First-principles data

With r²SCAN, we obtain for the (001) surface of CaTiN2 (space group Pmmn) (top layer Ca, then N) a surface energy of 1.1 J/m2.
With r²SCAN, we obtain for the (111) surface of Ba2SnS3F2 (space group Pnma) (top layer 2 S, then half a layer of Sn, half a layer of S and Sn) a surface energy of 0.5 J/m2.
Calculations on the (001) surface of NiPd2 (space group I4/mmm) (ending in Pd over Ni) with r²SCAN yield a surface energy of 1.6 J/m2.
Calculations on the (10-11) surface of CaAuAl4Ge2 (space group R-3m) (ending in half a plane of Ca over Al) with r²SCAN yield a surface energy of 1.1 J/m2.
Calculations on the (010) surface of Sr2Ni(SeO3)3 (space group P-1) (top layer O, then SrSe) with r2SCAN+U yield a surface energy of 0.4 J/m2.
Calculations on the (11-20) surface of CuAuGa2O4 (space group P-6m2) (top layer CuAuGa2O4, then CuAuGa2O4) with r²SCAN yield a surface energy of 1.1 J/m2.
Calculations on the (010) surface of BaSrZn3 (space group Cmcm) (ending in Ba over Zn) with r2SCAN+rVV10 yield a surface energy of 0.3 J/m2.
With r²SCAN, we obtain for the (100) surface of Y3Co2Ge4 (space group C2/m) (top layer half a layer of Y, then Ge) a surface energy of 1.3 J/m2.
With r2SCAN+rVV10, we obtain for the (110) surface of C15H16AgN3O3S (space group P-1) (top layer 2 H (out of C2H5S), then half a layer of C, C2H3S (out of C2H5S) and C3H) a surface energy of 0.1 J/m2.
With r²SCAN, we obtain for the (10-1) surface of SrRhSi2 (space group P2_1/m) (top layer Sr, then Rh) a surface energy of 1.1 J/m2.
Calculations on the (10-2) surface of KHC2O4 (space group P21/c) (ending in K over HCO3) with r2SCAN+rVV10 yield a surface energy of 0.2 J/m2.
Calculations on the (110) surface of Ni5Pt3 (space group Cmmm) (top layer half a layer of Ni, then NiPt) with r²SCAN yield a surface energy of 2.2 J/m2.